Calculations on Sn5Te6 [#166] with r2SCAN+rVV10 yield a plasma frequency of 2.70 eV, a rms Fermi velocity of 4.85 ×10⁵ m/s, a resistivity times mean free path of 34.6 ×10⁻¹⁶ Ω m², a lowest plasma frequency of 2.44 eV, a highest plasma frequency of 2.82 eV and a resistivity times mean free path along best axis of 31.9 ×10⁻¹⁶ Ω m².
Calculations on NiCr5S8 [#2] with r²SCAN yield a plasma frequency of 1.58 eV, a rms Fermi velocity of 2.67 ×10⁵ m/s, a resistivity times mean free path of 55.9 ×10⁻¹⁶ Ω m², a lowest plasma frequency of 1.13 eV, a highest plasma frequency of 1.89 eV and a resistivity times mean free path along best axis of 40.4 ×10⁻¹⁶ Ω m².
With r²SCAN, we obtain for GaAlGe [#216] a plasma frequency of 3.70 eV, a rms Fermi velocity of 7.23 ×10⁵ m/s and a resistivity times mean free path of 30.3 ×10⁻¹⁶ Ω m².
With r²SCAN, we obtain for Sr5Pd2Au [I4/mcm] a plasma frequency of 2.39 eV, a rms Fermi velocity of 3.22 ×10⁵ m/s, a resistivity times mean free path of 29.8 ×10⁻¹⁶ Ω m², a lowest plasma frequency of 2.28 eV, a highest plasma frequency of 2.59 eV and a resistivity times mean free path along best axis of 25.0 ×10⁻¹⁶ Ω m².
With r²SCAN, we obtain for Nb3AuGa [P213] a plasma frequency of 2.09 eV, a rms Fermi velocity of 2.81 ×10⁵ m/s and a resistivity times mean free path of 32.3 ×10⁻¹⁶ Ω m².
Calculations on Sc2NbCu [#123] with r²SCAN yield a plasma frequency of 4.14 eV, a rms Fermi velocity of 3.97 ×10⁵ m/s, a resistivity times mean free path of 11.9 ×10⁻¹⁶ Ω m², a lowest plasma frequency of 3.73 eV, a highest plasma frequency of 4.33 eV and a resistivity times mean free path along best axis of 11.0 ×10⁻¹⁶ Ω m².
With r²SCAN, we obtain for MgCoRuSn [#216] a plasma frequency of 4.30 eV, a rms Fermi velocity of 6.11 ×10⁵ m/s and a resistivity times mean free path of 16.4 ×10⁻¹⁶ Ω m².
With r²SCAN, we obtain for Hf3Ge2P [Immm] a plasma frequency of 4.26 eV, a rms Fermi velocity of 6.34 ×10⁵ m/s, a resistivity times mean free path of 18.1 ×10⁻¹⁶ Ω m², a lowest plasma frequency of 3.88 eV, a highest plasma frequency of 4.69 eV and a resistivity times mean free path along best axis of 16.3 ×10⁻¹⁶ Ω m².
Calculations on Pd3AgZn4 [#47] with r²SCAN yield a plasma frequency of 7.11 eV, a rms Fermi velocity of 9.85 ×10⁵ m/s, a resistivity times mean free path of 10.3 ×10⁻¹⁶ Ω m², a lowest plasma frequency of 6.05 eV, a highest plasma frequency of 7.75 eV and a resistivity times mean free path along best axis of 8.87 ×10⁻¹⁶ Ω m².
With r²SCAN, we obtain for SrMgAu2Al [#119] a plasma frequency of 5.48 eV, a rms Fermi velocity of 7.03 ×10⁵ m/s, a resistivity times mean free path of 12.6 ×10⁻¹⁶ Ω m², a lowest plasma frequency of 4.50 eV, a highest plasma frequency of 5.91 eV and a resistivity times mean free path along best axis of 10.5 ×10⁻¹⁶ Ω m².
Calculations on Pd4SnAs [Pnma] with r²SCAN yield a plasma frequency of 3.64 eV, a rms Fermi velocity of 5.44 ×10⁵ m/s, a resistivity times mean free path of 21.5 ×10⁻¹⁶ Ω m², a lowest plasma frequency of 3.45 eV, a highest plasma frequency of 3.89 eV and a resistivity times mean free path along best axis of 19.0 ×10⁻¹⁶ Ω m².
With r²SCAN, we obtain for LiPuIr [#129] a plasma frequency of 1.81 eV, a rms Fermi velocity of 1.72 ×10⁵ m/s, a resistivity times mean free path of 28.2 ×10⁻¹⁶ Ω m², a lowest plasma frequency of 1.71 eV, a highest plasma frequency of 2.00 eV and a resistivity times mean free path along best axis of 25.2 ×10⁻¹⁶ Ω m².
Calculations on W2CoP3 [#12] with r²SCAN yield a plasma frequency of 2.36 eV, a rms Fermi velocity of 2.62 ×10⁵ m/s, a resistivity times mean free path of 25.1 ×10⁻¹⁶ Ω m², a lowest plasma frequency of 1.96 eV, a highest plasma frequency of 2.93 eV and a resistivity times mean free path along best axis of 17.2 ×10⁻¹⁶ Ω m².
Calculations on YSc2IrO8 [#65] with r²SCAN yield a plasma frequency of 0.96 eV, a rms Fermi velocity of 1.58 ×10⁵ m/s, a resistivity times mean free path of 89.3 ×10⁻¹⁶ Ω m², a lowest plasma frequency of 0.24 eV, a highest plasma frequency of 1.19 eV and a resistivity times mean free path along best axis of 59.0 ×10⁻¹⁶ Ω m².
Calculations on SmFeSb3 [#57] with r²SCAN yield a plasma frequency of 2.31 eV, a rms Fermi velocity of 3.70 ×10⁵ m/s, a resistivity times mean free path of 42.0 ×10⁻¹⁶ Ω m², a lowest plasma frequency of 0.59 eV, a highest plasma frequency of 3.00 eV and a resistivity times mean free path along best axis of 23.5 ×10⁻¹⁶ Ω m².
Calculations on CrCoP2 [#31] with r²SCAN yield a plasma frequency of 2.87 eV, a rms Fermi velocity of 3.35 ×10⁵ m/s, a resistivity times mean free path of 21.6 ×10⁻¹⁶ Ω m², a lowest plasma frequency of 2.35 eV, a highest plasma frequency of 3.44 eV and a resistivity times mean free path along best axis of 15.4 ×10⁻¹⁶ Ω m².
Calculations on Ca3NiSi2 [#62] with r²SCAN yield a plasma frequency of 2.56 eV, a rms Fermi velocity of 2.96 ×10⁵ m/s, a resistivity times mean free path of 27.1 ×10⁻¹⁶ Ω m², a lowest plasma frequency of 0.90 eV, a highest plasma frequency of 4.22 eV and a resistivity times mean free path along best axis of 11.3 ×10⁻¹⁶ Ω m².
With r²SCAN, we obtain for Y3Mg3CuAgGa [#174] a plasma frequency of 3.02 eV, a rms Fermi velocity of 3.32 ×10⁵ m/s, a resistivity times mean free path of 19.1 ×10⁻¹⁶ Ω m², a lowest plasma frequency of 2.61 eV, a highest plasma frequency of 3.70 eV and a resistivity times mean free path along best axis of 11.9 ×10⁻¹⁶ Ω m².
With r²SCAN, we obtain for ScMg4Zr2 [I4/mmm] a plasma frequency of 3.92 eV, a rms Fermi velocity of 4.12 ×10⁵ m/s, a resistivity times mean free path of 15.0 ×10⁻¹⁶ Ω m², a lowest plasma frequency of 2.67 eV, a highest plasma frequency of 4.42 eV and a resistivity times mean free path along best axis of 12.1 ×10⁻¹⁶ Ω m².
With r²SCAN, we obtain for Ti6Mn5Ir [#71] a plasma frequency of 4.26 eV, a rms Fermi velocity of 3.85 ×10⁵ m/s, a resistivity times mean free path of 11.7 ×10⁻¹⁶ Ω m², a lowest plasma frequency of 4.07 eV, a highest plasma frequency of 4.61 eV and a resistivity times mean free path along best axis of 9.96 ×10⁻¹⁶ Ω m².
Calculations on Mg3Ru2 [#213] with r²SCAN yield a plasma frequency of 2.13 eV, a rms Fermi velocity of 2.74 ×10⁵ m/s and a resistivity times mean free path of 32.1 ×10⁻¹⁶ Ω m².
With r²SCAN, we obtain for Rh4Zn3Al [#123] a plasma frequency of 6.17 eV, a rms Fermi velocity of 7.34 ×10⁵ m/s, a resistivity times mean free path of 9.72 ×10⁻¹⁶ Ω m², a lowest plasma frequency of 5.14 eV, a highest plasma frequency of 6.63 eV and a resistivity times mean free path along best axis of 8.43 ×10⁻¹⁶ Ω m².
With r²SCAN, we obtain for CaIn [#65] a plasma frequency of 5.15 eV, a rms Fermi velocity of 8.38 ×10⁵ m/s, a resistivity times mean free path of 16.2 ×10⁻¹⁶ Ω m², a lowest plasma frequency of 3.10 eV, a highest plasma frequency of 6.04 eV and a resistivity times mean free path along best axis of 11.9 ×10⁻¹⁶ Ω m².
Calculations on Y2VRu3 [#194] with r²SCAN yield a plasma frequency of 2.59 eV, a rms Fermi velocity of 2.72 ×10⁵ m/s, a resistivity times mean free path of 21.9 ×10⁻¹⁶ Ω m², a lowest plasma frequency of 2.51 eV, a highest plasma frequency of 2.63 eV and a resistivity times mean free path along best axis of 21.4 ×10⁻¹⁶ Ω m².
With r²SCAN, we obtain for WFeRhIr [I-4m2] a plasma frequency of 5.71 eV, a rms Fermi velocity of 5.81 ×10⁵ m/s, a resistivity times mean free path of 9.40 ×10⁻¹⁶ Ω m², a lowest plasma frequency of 5.66 eV, a highest plasma frequency of 5.83 eV and a resistivity times mean free path along best axis of 9.36 ×10⁻¹⁶ Ω m².
With r²SCAN, we obtain for YPd3Ge2 [#194] a plasma frequency of 5.24 eV, a rms Fermi velocity of 6.67 ×10⁵ m/s, a resistivity times mean free path of 12.9 ×10⁻¹⁶ Ω m², a lowest plasma frequency of 2.89 eV, a highest plasma frequency of 6.08 eV and a resistivity times mean free path along best axis of 9.91 ×10⁻¹⁶ Ω m².
Calculations on SrRhPdBi2 [#11] with r2SCAN+rVV10 yield a plasma frequency of 3.97 eV, a rms Fermi velocity of 5.44 ×10⁵ m/s, a resistivity times mean free path of 18.3 ×10⁻¹⁶ Ω m², a lowest plasma frequency of 1.64 eV, a highest plasma frequency of 4.87 eV and a resistivity times mean free path along best axis of 11.7 ×10⁻¹⁶ Ω m².
With r²SCAN, we obtain for W2CrRh9 [#123] a plasma frequency of 4.69 eV, a rms Fermi velocity of 4.06 ×10⁵ m/s, a resistivity times mean free path of 10.2 ×10⁻¹⁶ Ω m², a lowest plasma frequency of 3.86 eV, a highest plasma frequency of 5.06 eV and a resistivity times mean free path along best axis of 8.70 ×10⁻¹⁶ Ω m².
Calculations on Mg3Pt2Cu [#65] with r²SCAN yield a plasma frequency of 6.93 eV, a rms Fermi velocity of 9.72 ×10⁵ m/s, a resistivity times mean free path of 10.5 ×10⁻¹⁶ Ω m², a lowest plasma frequency of 6.87 eV, a highest plasma frequency of 7.00 eV and a resistivity times mean free path along best axis of 10.1 ×10⁻¹⁶ Ω m².
Calculations on Y8PtTe4S3 [R-3m] with r2SCAN+rVV10 yield a plasma frequency of 2.16 eV, a rms Fermi velocity of 3.43 ×10⁵ m/s, a resistivity times mean free path of 39.3 ×10⁻¹⁶ Ω m², a lowest plasma frequency of 2.15 eV, a highest plasma frequency of 2.18 eV and a resistivity times mean free path along best axis of 39.0 ×10⁻¹⁶ Ω m².
Calculations on ScCuSi [#62] with r²SCAN yield a plasma frequency of 2.07 eV, a rms Fermi velocity of 2.92 ×10⁵ m/s, a resistivity times mean free path of 35.4 ×10⁻¹⁶ Ω m², a lowest plasma frequency of 1.52 eV, a highest plasma frequency of 2.33 eV and a resistivity times mean free path along best axis of 29.1 ×10⁻¹⁶ Ω m².
Calculations on CuNiS4 [#15] with r2SCAN+rVV10 yield a plasma frequency of 1.41 eV, a rms Fermi velocity of 1.91 ×10⁵ m/s, a resistivity times mean free path of 52.2 ×10⁻¹⁶ Ω m², a lowest plasma frequency of 0.85 eV, a highest plasma frequency of 1.77 eV and a resistivity times mean free path along best axis of 35.0 ×10⁻¹⁶ Ω m².